Calculated properties

Formula  System  Method  Remark  Bader charge of the kicked Si (before the kick) [e]  Mean Bader charge of the Si bonded to it (before the kick) [e]
(110)-oriented Si slab with one Si-H bond per top atom, to which 2.4 HCl per nm² is then added  recoil ejection of SiHCl2 from the surface, SiHCl2 group with 1 Si–Si back-bond and its Si at 1.19 Å below the outermost atom, launched as a whole along the outward normal, 1.25 nm² surface cell, T = 0 K  r2SCAN meta-GGA  Bader's method divides the host's own bonds unreliably  1.80  1.52